Relaxed structures from a DFT study of interstitial Na near the interface of Si4O5N2 on Si(001)

They can include metastable forms and reference structures, such as a clean host or a free molecule. Learned potentials proposed many of the starting structures, and made any amorphous part.

A periodic cell (H6N22NaO54Si154, charge +1), relaxed in r2SCAN:
237
Lattice="11.5491 0 0 0 11.5491 0 -0.5436 -0.5228 28.8671" pbc="T T T"
O 10.926 7.273 0.136
O 0.376 11.396 0.302
O 3.271 11.451 0.29
Si 9.252 3.82 0.523
Si 10.279 11.426 0.504
Si 4.908 0.012 0.593
Si 5.124 3.351 0.608
Si 2.167 3.576 0.654
O 5.442 4.902 1.003
Si 9.482 7.433 0.992
Si 4.772 8.256 1.115
Si 1.825 11.422 1.116
Si 2.449 7.641 1.152
O 5.929 7.202 1.592
Si 9.552 1.802 1.805
Si 9.521 9.573 1.94
Si 5.449 1.742 2.138
Si 1.91 5.551 2.065
Si 9.444 5.496 2.207
Si 1.823 1.876 2.261
Si 5.424 10.026 2.318
Si 5.691 5.772 2.356
Si 1.783 9.495 2.389
Si 7.582 1.747 3.261
Si 7.543 9.598 3.331
Si 11.333 1.893 3.421
Si 11.466 5.578 3.42
Si 11.299 9.486 3.516
Si 3.704 5.636 3.608
Si 7.607 5.562 3.623
Si 3.675 1.792 3.665
Si 3.644 9.63 3.771
Si 11.346 -0.07 4.787
Si 7.557 3.592 4.84
Si 11.366 7.526 4.812
Si 7.54 7.631 4.772
Si 7.552 11.453 4.772
Si 11.401 3.732 4.873
Si 3.691 7.587 4.938
Si 3.732 3.733 4.971
Si 3.632 -0.046 5.085
Si 5.66 -0.105 6.228
Si 9.45 -0.087 6.178
Si 9.468 3.699 6.227
Si 1.72 7.585 6.221
Si 5.654 7.579 6.218
Si 9.444 7.578 6.181
Si 1.648 -0.067 6.268
Si 1.759 3.72 6.261
Si 5.67 3.682 6.269
Si 9.459 9.521 7.536
Si 1.722 1.816 7.636
Si 5.638 1.77 7.623
Si 9.471 1.786 7.602
Si 5.654 5.648 7.582
Si 1.743 5.665 7.598
Si 9.427 5.654 7.564
Si 1.702 9.525 7.558
Si 5.626 9.509 7.573
Si 3.682 1.765 8.937
Si 3.697 5.654 8.934
Si 11.357 5.657 8.949
Si 3.65 9.519 8.882
Si 7.546 9.515 8.927
Si 11.362 9.526 8.935
Si 7.548 1.774 8.967
Si 11.373 1.79 8.991
Si 7.541 5.654 8.971
Si 3.66 -0.152 10.301
Si 7.531 -0.142 10.342
Si -0.178 3.716 10.311
Si 3.683 3.693 10.271
Si 7.523 3.7 10.29
Si -0.173 7.614 10.288
Si 3.659 7.619 10.265
Si 7.534 7.607 10.295
Si -0.165 -0.138 10.35
Si 1.77 3.671 11.646
Si 5.596 3.701 11.638
Si 9.434 3.663 11.633
Si 9.463 7.627 11.642
Si 5.582 7.68 11.618
Si 1.772 -0.157 11.712
Si 5.566 -0.145 11.674
Si 9.458 -0.137 11.704
Si 1.748 7.578 11.666
Si 9.475 5.633 12.852
Si 5.532 5.712 12.853
Si 5.559 1.773 13.024
Si 1.753 5.601 12.968
Si 1.747 1.771 13.074
Si 9.44 1.779 13.069
Si 1.803 9.473 13.095
Si 5.613 9.538 13.121
Si 9.448 9.509 13.089
Si 7.508 5.79 14.05
Si -0.218 5.45 14.251
Si 3.69 5.684 14.314
Si -0.187 1.72 14.448
Si 7.474 1.735 14.387
Si 3.674 1.824 14.448
Si -0.155 9.43 14.409
Si 3.711 9.467 14.536
Si 7.552 9.635 14.522
Si 7.316 3.868 15.286
Si -0.135 7.372 15.531
Si 7.514 7.561 15.599
Si -0.193 -0.227 15.816
Si 3.731 -0.094 15.822
Si -0.27 3.624 15.835
Si 3.608 3.818 15.754
Si 3.725 7.482 15.878
Si 7.617 -0.008 16.058
Si 9.059 3.86 16.741
Si 5.618 4.452 16.808
Si 9.472 7.087 16.771
Si 1.674 6.885 16.925
Si 1.74 0.183 17.025
H 1.728 1.681 17.046
Si 5.763 6.804 16.952
Si 1.693 4.381 17.06
Si 5.579 -0.045 17.307
N 9.263 5.431 17.404
Si 9.669 -0.04 17.481
O 8.304 2.759 17.776
O 1.354 7.846 18.228
O 5.365 10.11 18.215
N 5.65 1.347 18.418
O 6.043 3.956 18.354
N 9.751 7.628 18.415
O 10.229 1.106 18.548
O 1.963 3.717 18.547
O 6.248 6.978 18.518
O 9.45 10.231 18.462
Si 6.903 2.599 18.603
Si 9.674 6 18.939
Si 1.834 -0.055 19.355
O 11.108 5.429 19.442
Si 9.364 8.93 19.416
Si 4.419 9.936 19.55
N 3.552 -0.106 19.605
O 3.406 8.663 19.562
Si 1.797 8.373 19.682
Si 4.535 1.319 19.768
Si 7.111 7.056 19.887
Si 10.861 1.313 20.045
N 1.036 1.485 19.953
Si 1.908 3.038 20.02
N 7.78 8.654 20.02
O 7.406 2.309 20.107
N 8.456 5.91 20.12
N 1.175 9.987 20.051
N 3.475 2.525 20.551
O 1.339 7.096 20.674
O 7.554 -0.313 20.82
Si 0.425 5.696 20.791
O 10.351 9.015 20.755
O 5.395 9.701 20.821
O 10.61 -0.009 20.939
O 10.136 2.495 20.897
H 6.129 6.83 20.949
O 1.312 4.297 20.968
Si 7 9.736 21.071
Si 7.039 1.177 21.231
Si -0.118 10.172 21.172
N 5.358 1.151 21.326
Si 8.989 5.631 21.718
Si 3.862 1.598 22.034
N 10.723 5.874 22.002
H 2.874 0.516 22.054
O 8.623 4.146 22.246
Si 9.247 2.656 22.265
O 7.981 1.647 22.461
O 8.077 6.665 22.581
O 7.298 9.255 22.61
O 0.518 10.282 22.673
Si 7.213 7.805 23.319
O 5.62 7.429 23.407
O 3.932 2.013 23.614
O 10.179 2.416 23.557
H 1.45 5.048 23.613
Si 10.934 6.189 23.675
O 10.743 7.777 24.007
Si 1.011 10.816 24.139
O 2.534 -0.173 24.309
H 7.123 4.359 24.282
N 0.835 5.498 24.279
O 3.21 8.076 24.393
O 9.671 5.543 24.48
O 0.079 0.501 24.6
Si 4.7 7.531 24.728
Si 3.578 0.956 24.831
Si 10.516 1.622 24.916
N 7.809 7.729 24.931
N 7.13 4.928 25.118
N 0.881 9.432 25.149
Si 8.388 6.084 25.304
Si 10.892 8.727 25.316
O 4.919 0.218 25.351
O 4.599 6.035 25.424
O 9.79 9.889 25.451
O 9.231 0.893 25.587
Si 2.187 8.461 25.612
Si 1.291 5.513 25.925
N 5.353 8.623 25.885
O 2.981 1.852 26.048
O -0.48 2.718 25.962
N 7.28 10.51 26.013
Si 5.765 5.089 26.099
Si 7.049 8.801 26.058
Si 8.903 11 26.242
O 2.452 4.432 26.329
O 1.877 6.994 26.288
Si 5.946 -0.096 26.582
N 5.054 3.637 26.692
O 10.893 7.835 26.66
O 2.938 9.313 26.755
Si 3.353 3.186 26.881
N 8.829 6.13 26.942
N -0.032 5.208 26.975
O 6.575 1.299 27.116
Si 4.461 9.151 27.25
Si -0.46 3.573 27.323
O 6.242 5.936 27.437
Si 10.429 6.47 27.405
O 7.406 8.325 27.575
Si 6.062 2.672 27.805
O 9.2 11.005 27.839
Na 3.704 5.888 27.871
N 5.079 10.641 27.878
Si 7.586 6.737 27.969
O 9.737 3.564 28.169
O 0.574 2.837 28.306
O 4.466 7.966 28.362
O 7.325 3.401 28.513
N 3.095 2.975 28.591
H 1.523 7.253 28.591

A periodic cell (H6N22NaO54Si154, charge +1), relaxed in r2SCAN:
237
Lattice="11.5491 0 0 0 11.5491 0 -0.5436 -0.5228 28.8671" pbc="T T T"
O 11.264 7.355 0.21
O 0.38 11.402 0.247
O 3.288 11.314 0.322
Si 6.112 7.562 0.465
Si 10.287 11.473 0.492
Si 2.193 3.52 0.629
Si 9.311 3.863 0.57
O 5.375 6.087 0.601
Si 4.934 11.246 0.632
Si 5.208 3.316 0.832
Si 1.335 7.519 0.958
Si 9.61 7.532 1.031
Si 1.816 11.355 1.086
Si 9.548 1.821 1.825
Si 1.736 5.472 2.026
O 5.661 8.067 1.954
Si 9.559 9.653 1.992
Si 5.471 1.469 2.12
Si 5.489 5.264 2.06
Si 1.831 1.813 2.23
Si 9.404 5.561 2.208
Si 1.663 9.411 2.326
Si 5.498 9.668 2.315
Si 7.567 1.741 3.266
Si 11.344 1.88 3.417
Si 7.416 5.63 3.43
Si 7.595 9.693 3.414
Si 11.375 5.546 3.482
Si 3.635 5.61 3.464
Si 3.688 1.726 3.621
Si 11.281 9.521 3.594
Si 3.597 9.502 3.66
Si 7.5 3.666 4.737
Si 7.496 7.638 4.713
Si 7.577 -0.033 4.836
Si 11.342 -0.046 4.835
Si 11.333 7.519 4.833
Si 3.674 3.709 4.878
Si 11.363 3.694 4.899
Si 3.664 7.515 4.878
Si 3.593 11.41 4.991
Si 9.454 -0.075 6.228
Si 1.746 3.694 6.244
Si 5.621 3.694 6.191
Si 9.396 3.703 6.19
Si 1.713 7.54 6.204
Si 9.388 7.544 6.16
Si 5.623 7.568 6.175
Si 5.616 11.414 6.187
Si 1.664 -0.101 6.267
Si 5.629 5.636 7.546
Si 1.696 9.485 7.546
Si 5.599 9.49 7.548
Si 9.432 9.494 7.525
Si 1.725 1.793 7.623
Si 5.591 1.77 7.559
Si 9.435 1.81 7.608
Si 1.73 5.634 7.591
Si 9.404 5.638 7.557
Si 3.674 1.765 8.929
Si 7.497 1.764 8.939
Si 3.687 5.641 8.922
Si 11.341 5.636 8.939
Si 3.638 9.503 8.877
Si 7.518 9.498 8.913
Si 11.346 9.495 8.916
Si 11.36 1.79 8.97
Si 7.511 5.636 8.952
Si -0.182 -0.152 10.322
Si 3.652 -0.16 10.289
Si 7.503 -0.152 10.323
Si -0.183 3.702 10.309
Si 3.677 3.687 10.27
Si 7.497 3.686 10.278
Si -0.184 7.593 10.282
Si 3.651 7.603 10.261
Si 7.516 7.589 10.283
Si 9.419 3.645 11.618
Si 1.764 3.664 11.647
Si 5.585 3.693 11.643
Si 9.449 7.61 11.632
Si 5.572 7.665 11.618
Si 1.757 -0.165 11.695
Si 5.553 -0.156 11.672
Si 9.441 -0.148 11.684
Si 1.739 7.564 11.662
Si 9.467 5.616 12.846
Si 5.528 5.703 12.86
Si 5.553 1.762 13.027
Si 1.749 5.593 12.972
Si 1.741 1.759 13.069
Si 9.432 1.764 13.062
Si 1.798 9.467 13.086
Si 5.606 9.527 13.12
Si 9.438 9.499 13.077
Si 7.507 5.778 14.054
Si -0.224 5.44 14.253
Si 3.686 5.676 14.321
Si -0.192 1.709 14.447
Si 7.471 1.725 14.39
Si -0.16 9.421 14.4
Si 3.668 1.813 14.451
Si 3.706 9.46 14.537
Si 7.549 9.625 14.522
Si 7.32 3.859 15.295
Si -0.132 7.366 15.532
Si 7.521 7.551 15.603
Si -0.188 -0.24 15.816
Si 3.734 -0.103 15.83
Si -0.269 3.613 15.84
Si 3.607 3.809 15.759
Si 3.727 7.475 15.885
Si 7.618 -0.017 16.065
Si 9.063 3.855 16.752
Si 5.62 4.443 16.815
Si 9.481 7.084 16.782
Si 1.677 6.881 16.935
Si 1.744 0.169 17.035
Si 5.772 6.797 16.962
H 1.724 1.668 17.054
Si 1.697 4.373 17.073
Si 5.582 -0.051 17.325
N 9.281 5.426 17.412
Si 9.678 -0.052 17.483
O 8.307 2.755 17.79
O 1.365 7.845 18.24
O 5.37 10.104 18.232
N 5.655 1.337 18.442
O 6.043 3.948 18.361
N 9.769 7.625 18.427
O 10.247 1.101 18.541
O 6.268 6.971 18.524
O 9.463 10.226 18.474
Si 6.906 2.594 18.618
O 1.976 3.712 18.561
Si 9.695 5.995 18.948
Si 1.849 -0.062 19.371
Si 9.382 8.926 19.433
O 11.127 5.427 19.46
N 3.564 -0.113 19.634
O 3.417 8.658 19.581
Si 4.433 9.929 19.573
Si 1.807 8.368 19.697
Si 4.545 1.312 19.801
Si 7.13 7.047 19.896
Si 10.874 1.312 20.039
N 1.051 1.48 19.961
Si 1.924 3.032 20.036
N 7.798 8.646 20.034
O 7.409 2.307 20.123
N 8.476 5.899 20.125
N 1.188 9.984 20.072
N 3.488 2.521 20.58
O 1.353 7.092 20.687
O 7.562 -0.318 20.83
Si 0.444 5.692 20.81
O 10.367 9.021 20.776
O 5.414 9.689 20.84
O 10.617 -0.005 20.938
O 10.145 2.501 20.879
O 1.325 4.289 20.987
H 6.149 6.813 20.958
Si 7.02 9.727 21.092
Si 7.052 1.172 21.247
Si -0.103 10.184 21.192
N 5.37 1.15 21.359
Si 9.014 5.625 21.722
N 10.743 5.865 22.023
H 2.89 0.531 22.101
Si 3.881 1.609 22.076
Si 9.267 2.654 22.254
O 8.645 4.143 22.258
O 8.008 1.642 22.467
O 8.134 6.675 22.58
O 7.34 9.254 22.628
O 0.535 10.336 22.695
Si 7.273 7.798 23.338
O 5.683 7.411 23.393
O 10.22 2.41 23.531
H 1.326 4.807 23.607
O 3.956 2.035 23.658
Si 10.953 6.169 23.699
O 10.829 7.759 24.059
Si 1.038 10.86 24.166
H 7.271 4.329 24.308
N 0.86 5.432 24.252
O 2.552 -0.116 24.369
O 3.268 8.078 24.365
O 9.704 5.557 24.544
O 0.098 0.53 24.654
Si 4.751 7.497 24.705
Si 3.606 1.004 24.901
Si 10.51 1.64 24.913
N 7.875 7.731 24.947
N 7.191 4.912 25.13
N 0.928 9.459 25.155
Si 10.939 8.753 25.34
O 4.934 0.247 25.424
O 4.62 5.99 25.363
Si 8.421 6.088 25.399
O 9.824 9.905 25.474
O 9.22 0.907 25.562
Si 2.233 8.459 25.569
Si 1.341 5.481 25.88
N 5.417 8.578 25.867
O 10.992 2.773 25.957
N 7.283 10.55 26.009
O 3.04 1.9 26.136
Si 5.802 5.093 26.081
Si 7.106 8.822 26.051
O 1.87 6.986 26.211
Si 8.906 11.02 26.237
O 2.504 4.445 26.369
Si 5.946 -0.098 26.66
O 10.957 7.888 26.713
N 5.119 3.661 26.773
O 2.987 9.225 26.765
Si 3.431 3.233 26.978
N 0.041 5.218 26.989
N 8.899 6.167 27.05
Si 4.517 9.05 27.236
O 6.487 1.287 27.316
Si -0.387 3.573 27.333
O 6.383 6.045 27.265
Si 10.51 6.49 27.384
O 7.57 8.434 27.549
O 9.195 -0.481 27.836
Si 6.1 2.751 27.931
N 5.111 10.527 27.896
Na 3.227 6.033 27.977
Si 7.616 6.871 28.114
O 0.753 2.783 28.152
O 7.462 3.454 28.449
O 9.939 3.603 28.352
O 4.482 7.869 28.357
H 1.557 7.26 28.587
N 3.204 3.068 28.713

A periodic cell (H6N22NaO54Si154, charge +1), relaxed in HSE06:
237
Lattice="11.5491 0 0 0 11.5491 0 -0.5436 -0.5228 28.8671" pbc="T T T"
O 10.92 7.262 0.127
O 0.394 11.371 0.324
O 3.299 11.325 0.356
Si 10.301 11.418 0.529
Si 9.292 3.813 0.574
Si 2.193 3.584 0.666
O 5.113 6.156 0.682
Si 4.938 11.282 0.661
Si 5.176 3.328 0.823
Si 4.597 7.686 0.901
Si 9.485 7.426 0.99
Si 1.839 11.387 1.145
Si 2.276 7.646 1.154
Si 9.56 1.786 1.839
O 5.671 8.16 1.989
Si 9.563 9.571 1.965
Si 5.476 1.508 2.149
Si 5.462 5.262 2.072
Si 1.806 5.537 2.068
Si 9.388 5.505 2.225
Si 1.845 1.861 2.255
Si 5.574 9.776 2.393
Si 1.797 9.499 2.456
Si 7.584 1.747 3.283
Si 11.354 1.881 3.431
Si 7.404 5.625 3.43
Si 11.4 5.568 3.45
Si 7.669 9.702 3.446
Si 3.651 5.572 3.553
Si 11.313 9.476 3.559
Si 3.696 1.752 3.659
Si 3.687 9.612 3.791
Si 7.507 7.635 4.721
Si 11.356 -0.072 4.81
Si 7.5 3.673 4.754
Si 11.353 7.509 4.835
Si 7.604 -0.018 4.862
Si 11.379 3.718 4.884
Si 3.702 7.54 4.9
Si 3.703 3.701 4.956
Si 3.644 -0.06 5.098
Si 5.669 -0.099 6.248
Si 9.488 -0.066 6.235
Si 5.653 3.69 6.242
Si 9.415 3.722 6.185
Si 9.407 7.55 6.159
Si 1.734 7.551 6.205
Si 5.649 7.576 6.201
Si 1.66 -0.089 6.279
Si 1.743 3.701 6.262
Si 1.707 9.493 7.549
Si 9.446 9.501 7.525
Si 1.719 1.802 7.638
Si 5.633 1.787 7.619
Si 9.459 1.827 7.605
Si 1.745 5.647 7.597
Si 5.651 5.647 7.569
Si 9.418 5.649 7.561
Si 5.621 9.501 7.568
Si 3.68 1.77 8.935
Si 3.699 5.651 8.928
Si 11.354 5.651 8.942
Si 3.649 9.512 8.879
Si 7.541 9.508 8.924
Si 11.357 9.504 8.917
Si 7.539 1.779 8.968
Si 11.366 1.804 8.986
Si 7.534 5.649 8.966
Si 3.658 -0.153 10.292
Si -0.176 -0.144 10.325
Si 7.525 -0.144 10.334
Si -0.173 3.72 10.314
Si 3.684 3.694 10.27
Si 7.521 3.702 10.291
Si -0.175 7.606 10.284
Si 3.659 7.614 10.262
Si 7.532 7.601 10.292
Si 1.774 3.676 11.646
Si 5.596 3.698 11.637
Si 9.435 3.661 11.628
Si 9.462 7.624 11.637
Si 5.581 7.677 11.614
Si 1.763 -0.157 11.695
Si 5.563 -0.148 11.668
Si 9.456 -0.141 11.693
Si 1.747 7.576 11.661
Si 9.479 5.631 12.846
Si 5.533 5.709 12.845
Si 5.559 1.77 13.018
Si 1.755 5.604 12.967
Si 1.745 1.77 13.063
Si 9.441 1.776 13.061
Si 1.801 9.476 13.085
Si 5.612 9.537 13.115
Si 9.445 9.508 13.083
Si 7.51 5.787 14.037
Si -0.215 5.45 14.248
Si 3.695 5.682 14.306
Si -0.186 1.722 14.441
Si 7.475 1.732 14.38
Si 3.673 1.822 14.437
Si -0.155 9.431 14.402
Si 3.709 9.467 14.528
Si 7.55 9.637 14.517
Si 7.32 3.868 15.276
Si -0.13 7.372 15.527
Si 7.519 7.555 15.582
Si 3.609 3.817 15.74
Si -0.191 -0.223 15.807
Si 3.729 -0.092 15.814
Si -0.27 3.627 15.831
Si 3.733 7.477 15.864
Si 7.612 -0.004 16.056
Si 9.056 3.862 16.738
Si 5.619 4.451 16.792
Si 9.473 7.082 16.76
Si 5.773 6.801 16.941
Si 1.686 6.878 16.913
Si 1.741 0.198 17.015
H 1.724 1.697 17.017
Si 1.7 4.376 17.054
Si 5.569 -0.033 17.312
N 9.27 5.431 17.401
Si 9.671 -0.036 17.472
O 8.291 2.76 17.766
O 1.385 7.838 18.219
O 5.355 10.124 18.215
O 6.033 3.952 18.336
N 5.638 1.352 18.426
N 9.743 7.633 18.401
O 9.455 10.232 18.445
O 10.23 1.106 18.543
O 1.976 3.715 18.542
O 6.269 6.983 18.502
Si 6.893 2.601 18.597
Si 9.678 6.01 18.932
Si 1.839 -0.047 19.347
O 11.111 5.446 19.438
Si 9.372 8.938 19.405
N 3.552 -0.097 19.613
O 3.415 8.673 19.57
Si 4.421 9.948 19.553
Si 1.809 8.375 19.672
Si 4.531 1.326 19.784
N 1.039 1.491 19.942
Si 7.124 7.069 19.873
Si 10.866 1.311 20.037
Si 1.912 3.042 20.017
N 7.791 8.667 20.016
N 1.185 9.99 20.035
O 7.395 2.311 20.1
N 8.464 5.923 20.115
N 3.469 2.524 20.572
O 1.346 7.104 20.664
O 10.367 9.023 20.736
O 7.55 -0.305 20.834
Si 0.432 5.708 20.781
O 5.403 9.71 20.816
O 10.624 -0.012 20.924
O 10.142 2.479 20.906
H 6.138 6.844 20.935
O 1.313 4.306 20.956
Si 7.005 9.741 21.07
Si 7.033 1.186 21.229
Si -0.101 10.176 21.16
N 5.354 1.162 21.336
Si 8.999 5.635 21.708
N 10.732 5.883 21.992
H 2.881 0.51 22.077
Si 3.862 1.597 22.059
O 8.646 4.148 22.232
Si 9.248 2.652 22.265
O 7.97 1.664 22.456
O 8.087 6.663 22.575
O 7.301 9.25 22.604
O 0.54 10.306 22.66
Si 7.22 7.8 23.309
O 5.63 7.418 23.383
O 3.941 1.999 23.646
O 10.157 2.397 23.572
H 1.399 4.954 23.59
Si 10.935 6.176 23.667
O 10.755 7.758 24.022
Si 1.008 10.826 24.139
H 7.165 4.325 24.273
N 0.826 5.451 24.258
O 2.517 -0.137 24.352
O 3.224 8.034 24.367
O 9.668 5.537 24.459
O 0.049 0.483 24.613
Si 4.716 7.494 24.703
Si 3.583 0.968 24.884
Si 10.486 1.601 24.93
N 7.8 7.723 24.926
N 7.155 4.898 25.104
N 0.883 9.419 25.121
Si 8.392 6.078 25.29
Si 10.896 8.715 25.325
O 4.91 0.209 25.416
O 4.635 5.986 25.382
O 9.778 9.858 25.491
O 9.209 0.863 25.601
Si 2.184 8.432 25.564
Si 1.281 5.464 25.898
N 5.349 8.572 25.886
O 11.018 2.695 25.987
O 3.024 1.862 26.122
Si 5.802 5.056 26.093
Si 7.04 8.796 26.061
N 7.26 10.514 26.061
O 1.869 6.957 26.231
O 2.453 4.399 26.336
Si 8.894 10.978 26.275
Si 5.916 -0.11 26.664
O 10.929 7.817 26.663
O 2.929 9.272 26.713
N 5.078 3.645 26.768
N 8.857 6.125 26.922
Si 3.383 3.195 26.97
N -0.023 5.184 26.969
Si 4.437 9.095 27.236
O 6.449 1.281 27.3
Si -0.418 3.546 27.343
O 6.292 5.955 27.377
Si 10.449 6.454 27.399
Na 3.6 5.988 27.478
O 7.425 8.322 27.568
Si 6.062 2.731 27.936
Si 7.621 6.738 27.941
N 5.072 10.54 27.906
O 9.213 10.999 27.866
O 0.709 2.823 28.229
O 9.859 3.548 28.298
O 4.364 7.923 28.358
O 7.414 3.412 28.491
H 1.336 7.298 28.605
N 3.18 3.04 28.701

A periodic cell (H6N22NaO54Si154, net moment 1 μB), relaxed in HSE06:
237
Lattice="11.5491 0 0 0 11.5491 0 -0.5436 -0.5228 28.8671" pbc="T T T"
O 10.921 7.26 0.128
O 3.299 11.324 0.34
O 0.404 11.365 0.301
Si 10.312 11.419 0.531
Si 9.289 3.808 0.573
Si 2.198 3.588 0.673
O 5.117 6.157 0.68
Si 4.936 11.285 0.663
Si 5.174 3.329 0.828
Si 4.601 7.686 0.901
Si 9.488 7.428 0.998
Si 1.842 11.388 1.138
Si 2.281 7.646 1.155
Si 9.562 1.782 1.834
O 5.683 8.167 1.976
Si 9.567 9.575 1.967
Si 5.478 1.507 2.145
Si 5.465 5.26 2.073
Si 1.806 5.537 2.067
Si 1.844 1.862 2.248
Si 9.388 5.499 2.223
Si 5.581 9.78 2.391
Si 1.802 9.502 2.454
Si 7.585 1.75 3.272
Si 11.356 1.879 3.424
Si 7.404 5.627 3.428
Si 11.399 5.572 3.446
Si 7.674 9.703 3.447
Si 3.652 5.574 3.548
Si 11.318 9.477 3.561
Si 3.697 1.754 3.651
Si 3.694 9.613 3.788
Si 7.512 7.635 4.726
Si 11.361 -0.071 4.813
Si 7.495 3.673 4.753
Si 11.352 7.509 4.84
Si 7.61 -0.013 4.86
Si 11.377 3.719 4.879
Si 3.701 7.542 4.903
Si 3.702 3.703 4.952
Si 3.65 -0.058 5.094
Si 5.673 -0.097 6.247
Si 9.491 -0.068 6.236
Si 5.651 3.696 6.242
Si 9.414 3.722 6.181
Si 1.734 7.554 6.208
Si 5.651 7.578 6.202
Si 9.409 7.551 6.166
Si 1.667 -0.091 6.279
Si 1.742 3.703 6.259
Si 9.446 9.502 7.525
Si 1.722 1.803 7.634
Si 5.633 1.79 7.615
Si 9.461 1.828 7.601
Si 1.744 5.648 7.594
Si 5.647 5.649 7.567
Si 9.423 5.647 7.558
Si 1.711 9.494 7.551
Si 5.622 9.503 7.565
Si 3.681 1.771 8.934
Si 11.356 5.65 8.942
Si 3.698 5.654 8.93
Si 3.651 9.512 8.883
Si 7.542 9.51 8.924
Si 11.358 9.506 8.918
Si 7.54 1.781 8.963
Si 11.368 1.804 8.983
Si 7.534 5.65 8.961
Si 3.658 -0.152 10.294
Si -0.176 -0.142 10.326
Si 7.524 -0.142 10.334
Si -0.168 3.719 10.314
Si 3.685 3.696 10.27
Si 7.522 3.703 10.289
Si -0.174 7.607 10.284
Si 3.659 7.614 10.268
Si 7.533 7.602 10.29
Si 1.776 3.675 11.647
Si 5.597 3.699 11.634
Si 9.437 3.662 11.625
Si 9.463 7.626 11.635
Si 5.584 7.676 11.614
Si 1.762 -0.155 11.694
Si 5.563 -0.146 11.667
Si 9.455 -0.138 11.693
Si 1.746 7.577 11.661
Si 9.481 5.632 12.844
Si 5.536 5.709 12.845
Si 5.559 1.771 13.017
Si 1.757 5.605 12.966
Si 1.747 1.77 13.065
Si 9.441 1.777 13.061
Si 1.8 9.477 13.082
Si 5.613 9.538 13.114
Si 9.445 9.51 13.081
Si 7.512 5.785 14.038
Si -0.214 5.451 14.249
Si 3.696 5.683 14.307
Si -0.186 1.724 14.442
Si 7.475 1.734 14.381
Si 3.675 1.823 14.439
Si -0.155 9.432 14.401
Si 3.709 9.468 14.527
Si 7.551 9.636 14.518
Si 7.32 3.868 15.28
Si -0.13 7.374 15.528
Si 7.518 7.554 15.583
Si 3.61 3.818 15.742
Si -0.193 -0.223 15.807
Si 3.73 -0.092 15.814
Si -0.268 3.628 15.831
Si 3.733 7.479 15.865
Si 7.613 -0.005 16.055
Si 9.058 3.863 16.738
Si 5.619 4.453 16.793
Si 9.473 7.083 16.758
Si 5.773 6.8 16.94
Si 1.687 6.878 16.911
Si 1.741 0.199 17.012
H 1.722 1.698 17.029
Si 1.7 4.379 17.052
Si 5.57 -0.034 17.309
N 9.27 5.432 17.404
Si 9.669 -0.035 17.47
O 8.295 2.764 17.776
O 1.385 7.836 18.222
O 5.358 10.126 18.221
O 6.031 3.953 18.341
N 5.639 1.351 18.429
N 9.744 7.634 18.404
O 10.227 1.105 18.547
O 1.975 3.72 18.545
O 6.267 6.985 18.504
O 9.456 10.235 18.452
Si 6.893 2.603 18.598
Si 9.678 6.01 18.931
Si 1.838 -0.047 19.342
O 11.11 5.445 19.442
Si 9.372 8.939 19.406
N 3.55 -0.097 19.617
O 3.414 8.673 19.576
Si 4.421 9.949 19.555
Si 1.808 8.375 19.672
Si 4.531 1.326 19.783
N 1.038 1.491 19.944
Si 7.124 7.069 19.872
Si 10.866 1.311 20.038
Si 1.911 3.043 20.015
N 7.791 8.667 20.018
N 1.184 9.99 20.036
O 7.393 2.311 20.103
N 8.463 5.923 20.116
N 3.469 2.524 20.572
O 1.346 7.104 20.668
O 10.366 9.024 20.739
O 7.549 -0.305 20.839
Si 0.432 5.708 20.783
O 5.402 9.71 20.82
O 10.625 -0.011 20.929
O 10.141 2.478 20.908
H 6.139 6.845 20.936
O 1.312 4.306 20.96
Si 7.003 9.74 21.072
Si 7.031 1.187 21.23
Si -0.1 10.176 21.16
N 5.353 1.161 21.337
Si 8.998 5.635 21.708
N 10.73 5.882 21.994
H 2.877 0.512 22.076
Si 3.86 1.597 22.057
O 8.644 4.147 22.232
Si 9.247 2.652 22.266
O 7.968 1.664 22.458
O 8.085 6.665 22.573
O 7.298 9.249 22.606
O 0.541 10.304 22.66
Si 7.218 7.799 23.311
O 5.629 7.414 23.383
O 3.94 1.999 23.644
O 10.156 2.397 23.573
H 1.373 4.918 23.59
Si 10.932 6.174 23.669
O 10.759 7.755 24.026
Si 1.009 10.825 24.14
O 2.517 -0.137 24.348
H 7.162 4.327 24.275
N 0.823 5.445 24.253
O 3.225 8.034 24.364
O 9.661 5.536 24.455
O 0.05 0.483 24.608
Si 4.716 7.493 24.706
Si 3.585 0.967 24.884
Si 10.487 1.602 24.933
N 7.801 7.725 24.925
N 7.151 4.904 25.103
N 0.883 9.419 25.12
Si 8.39 6.079 25.294
Si 10.896 8.715 25.329
O 4.912 0.206 25.409
O 4.632 5.987 25.385
O 9.78 9.859 25.487
O 9.211 0.861 25.6
Si 2.185 8.431 25.562
Si 1.28 5.459 25.895
N 5.35 8.574 25.882
O 11.023 2.695 25.985
O 3.025 1.861 26.118
Si 5.801 5.058 26.099
Si 7.04 8.797 26.061
N 7.261 10.514 26.057
O 1.866 6.955 26.221
O 2.453 4.394 26.325
Si 8.895 10.976 26.279
Si 5.915 -0.111 26.663
O 10.93 7.819 26.666
O 2.93 9.27 26.709
N 5.078 3.644 26.763
N 8.858 6.128 26.922
Si 3.384 3.193 26.971
N -0.024 5.184 26.965
Si 4.438 9.093 27.238
O 6.448 1.282 27.289
Si -0.416 3.544 27.346
O 6.295 5.96 27.377
Si 10.45 6.454 27.403
Na 3.587 5.977 27.493
O 7.427 8.323 27.566
Si 6.06 2.729 27.939
Si 7.624 6.74 27.948
N 5.072 10.539 27.902
O 9.216 10.995 27.865
O 0.72 2.83 28.223
O 9.857 3.543 28.291
O 4.366 7.916 28.349
O 7.419 3.41 28.474
H 1.341 7.307 28.604
N 3.182 3.044 28.695
